(100) Rb2Se5 surface (P212121), terminated by a half-occupied layer of Se over Rb, from the bulk band edges / r²SCAN+rVV10 / electron affinity: 3.5 eV